| Formula | Symmetry | Functional | Remark | Result |
|---|---|---|---|---|
| Ba2CaYCo8O14 | P1 | r2SCAN+U | - | electrons per atom (filled shells, O 2p) 5.2; band centre from the valence band top (filled shells, O 2p) -3.23 eV |
| Al3Au2RhZr3 | P-62m, no. 189 | r2SCAN meta-GGA | - | unscreened plasma energy of free electrons 2.79 eV; least unscreened plasma energy over polarisations 2.10 eV; lowest plasmon 15.74 eV; sunlight absorbed by an opaque piece 46 %; daylight through a 10 nm film 25 %; width of hyperbolic range 0.00 eV |
| Sn2IrCa | Cmcm, no. 63 | r2SCAN meta-GGA | - | states at Fermi level with spin-orbit coupling 0.37 per eV per atom |
| Fe2La2RaO7 | I4/mmm, no. 139 | r2SCAN+U | - | distance to the next valence band of its spin 0.00 eV |
| UHg2F6 | P-31m, no. 162 | HSE06 hybrid DFT | - | calculated band gap 0.00 eV |
| NaCaLaCl6 | P-31c | r2SCAN+rVV10 | - | formation energy -2.62 eV/atom |
| In3Rh5 | Cmmm, no. 65 | r2SCAN meta-GGA | - | calculated band gap 0.00 eV |
| Ga3RhSc2 | P63/mmc, no. 194 | r2SCAN meta-GGA | - | nearest neighbours (Rh–Ga) 2.59 Å; nearest neighbours (Sc–Ga) 2.95 Å |
| La3Cu2B2N3 | I4/mmm | r2SCAN meta-GGA | metallic, and in good metals electrons carry most of the heat | bulk over shear modulus 2.01; longitudinal sound speed 5.74 km/s; transverse sound speed 3.14 km/s; mean sound speed 3.50 km/s; Debye temperature 426 K; minimum lattice thermal conductivity 1.1 W/(m K) |
| C7H8O | P21 | r2SCAN + spin-orbit coupling | - | valence spin splitting 0.00 meV; conduction spin splitting 0.00 meV |
| ZnPt2Ti2 | P4/mbm, no. 127 | r2SCAN meta-GGA | - | bulk modulus 172 GPa |
| Fe3TaB2 | P6/mmm, no. 191 | r2SCAN meta-GGA | - | absorption of a small sphere in water (400 to 700 nm) 13 μm²/μm³; absorption of a small sphere in water (700 to 1350 nm) 4.2 μm²/μm³ |